Calculated properties

NaRuBi2O6 in P21/c by PBEsol (remark: not the ground state) => longitudinal sound velocity vl (polycrystalline) 3.988 km/s, polycrystalline shear wave velocity 2.302 km/s, Debye temperature ΘD from the average sound velocity 321.9 K
Al3GaP2Sb2 in Pm by PET-OMAD-S (machine-learned potential) => longitudinal sound velocity vl (polycrystalline) 5.185 km/s, polycrystalline shear wave velocity 2.858 km/s, Debye temperature ΘD from the average sound velocity 327.6 K
Cs4CuAgAs2 in C2/m by PBEsol => longitudinal sound velocity vl (polycrystalline) 2.266 km/s, polycrystalline shear wave velocity 1.097 km/s, Debye temperature ΘD from the average sound velocity 113.0 K
InGa5N3PAs2 in Cm by PET-OMAD-S (machine-learned potential) => longitudinal sound velocity vl (polycrystalline) 4.992 km/s, polycrystalline shear wave velocity 2.520 km/s, Debye temperature ΘD from the average sound velocity 327.2 K